Computed values

Crystal, System, Method, Remark, Enthalpy change from the free reactants at 298 K [kJ mol⁻¹]
reactant complex of the gas-phase oxidative addition Ir(EtCp) + SiH2Cl2 → IrH(SiHCl2)(EtCp), triplet multiplicity, ωB97M-V//ωB97X-D3(BJ), not checked against measurements; strong spin-orbit coupling is left out, -106.0
pre-reaction complex of the gas-phase ligand exchange GaF3 + Al(CH3)2Cl → GaClF2 + Al(CH3)2F, 2S+1 = 1, PBE0-D3(BJ)//ωB97X-D3(BJ), not checked against measurements, -176.2
pre-reaction complex of the gas-phase ligand exchange WO2Cl2 + AlH3 → WH(O)2Cl + AlH2Cl, 2S+1 = 1, r²SCAN-D4//ωB97X-D3(BJ), not checked against measurements, -143.3
product complex (PC) for the ligand exchange Rh(CH2CHCH2)3(g) + SiH(CH3)3(g) → RhH(CH2CHCH2)2(g) + Si(CH2CHCH2)(CH3)3(g), 2S+1 = 1, ωB97M-V//ωB97X-D3(BJ), not checked against measurements, -27.5
product complex of the gas-phase reaction HfCpCl3 + SiH(OSiH3)3 → Hf(Si(OSiH3)3)Cl3 + CpH, singlet; second reactant: a molecular model of a hydride; surface modeled: silica, r²SCAN-D4//ωB97X-D3(BJ), not checked against measurements, 182.2
ligand-exchange intermediate for MoOF4(g) + Al(CH3)3(g) → MoO(CH3)F3(g) + Al(CH3)2F(g), "total spin 0, having both the existing and the new bonds", ωB97M-V//ωB97X-D3(BJ) (ωB97X-V for some structures), not checked against measurements, -67.3
the reactant complex of the gas-phase abstraction MoO2Cl2 + SiCl3 → MoO2Cl + SiCl4, doublet, r²SCAN-D4//ωB97X-D3(BJ), not checked against measurements, -10.1
the reactant complex of the gas-phase abstraction RuCl2(CO)3 + H → RuCl(CO)3 + HCl, doublet, ωB97M-V//ωB97X-D3(BJ), not checked against measurements, -149.8
ligand-exchange intermediate for NiCl2(g) + Al(CH3)3(g) → Ni(CH3)Cl(g) + Al(CH3)2Cl(g), "triplet electronic state, with both the bonds the reaction breaks and those it forms", ωB97M-V//ωB97X-D3(BJ) (ωB97X-V for some structures), not checked against measurements, -141.3
entrance-channel complex of the gas-phase RhCl(CO)2 + SiH4 → Rh(SiH3)(CO)2 + HCl silylation, 2S+1 = 1, r²SCAN-D4//ωB97X-D3(BJ), not checked against measurements, -75.6
the reactant complex of the gas-phase oxidative addition CuI + HCl → CuHClI, singlet, r²SCAN-D4//ωB97X-D3(BJ), not checked against measurements, -86.7
product complex (PC) for the ligand exchange BBr3(g) + AlH(CH3)2(g) → BHBr2(g) + Al(CH3)2Br(g), 2S+1 = 1, PW6B95-D3(BJ)//ωB97X-D3(BJ), not checked against measurements, -164.2
reactant complex of the gas-phase reaction MoH2Cp2 + SiH3OH → MoH(OSiH3)Cp2 + H2, "singlet; second reactant: a molecular model of a lone silanol, in its smallest model; surface modeled: silica", ωB97M-V//ωB97X-D3(BJ), not checked against measurements, -35.1
reactant complex of the gas-phase reaction Al(CH3CH(CH3)O)(CH3)2 + Si(OH)(OSiH3)3 → Al(CH3)2(OH) + Si(OSiH3)3(OCH(CH3)2), singlet; second reactant: a molecular model of a lone silanol; surface modeled: silica, ωB97M-V//ωB97X-D3(BJ), not checked against measurements, -99.1
reactant complex of the gas-phase silylation Ni(acac)2 + Si2H6 → Ni(SiH3)(acac) + SiH3OC(CH3)(CHC(CH3)(O)), triplet; acac: acetylacetonate, r²SCAN-D4//ωB97X-D3(BJ), not checked against measurements; a ground state's spin is unsure, -25.8
reactant-side complex of the vapor-phase reaction between CH3CH2OH and Si(O)(OSiH3)2 that produces Si(OH)(OSiH3)2(OCH2CH3), "singlet; second reactant: a molecular model of a silanone, which is an Si=O; surface modeled: silica", PBE0-D3(BJ)//ωB97X-D3(BJ), not checked against measurements, -113.9
pre-reaction complex of the gas-phase oxidative addition RhCl(PF3)2 + SiH2Cl2 → Rh(SiH2Cl)Cl2(PF3)2, 2S+1 = 1, PBE0-D3(BJ)//ωB97X-D3(BJ), not checked against measurements, -72.8
ligand-exchange intermediate for AlF3(g) + AlH(CH3)2(g) → AlHF2(g) + Al(CH3)2F(g), "total spin 0, having both the existing and the new bonds", r²SCAN-D4//ωB97X-D3(BJ), not checked against measurements, -183.1
product complex of the gas-phase ligand exchange Rh(C2H4)2Cp + AlH3 → RhH(C2H4)2 + AlH2Cp, 2S+1 = 1, PW6B95-D3(BJ)//ωB97X-D3(BJ), not checked against measurements, -80.3
pre-reaction complex of the gas-phase oxidative addition Ru(CO)4 + SiH2Cl2 → RuH(SiHCl2)(CO)4, 2S+1 = 1, ωB97M-V//ωB97X-D3(BJ), not checked against measurements, -32.5
product complex of the gas-phase reaction Hf(CH3)2Cp2 + SiF(OSiH3)3 → Hf(CH3)Cp2F + Si(CH3)(OSiH3)3, singlet; second reactant: a molecular model of a fluoride; surface modeled: silica, PW6B95-D3(BJ)//ωB97X-D3(BJ), not checked against measurements, -115.4
reactant complex for CH3C(O)OH + cyclo[OSiH2OSiH2OSiH2] → CH3C(O)OSiH2OSiH2OSiH2OH in the gas phase, singlet; second reactant: a molecular model of a siloxane ring of three Si; surface modeled: silica, ωB97M-V//ωB97X-D3(BJ), not checked against measurements, -29.8
MoCl4·(CH3)3CNH2 adduct preceding gas-phase protolysis to Mo((CH3)3CNH)Cl3 and HCl, triplet multiplicity, ωB97M-V//ωB97X-D3(BJ), not checked against measurements, -110.8
product complex of the gas-phase oxygen transfer RhCl(CO) + N2O → RhOCl(CO) + N2, triplet multiplicity, PBE0-D3(BJ)//ωB97X-D3(BJ), not checked against measurements, -143.2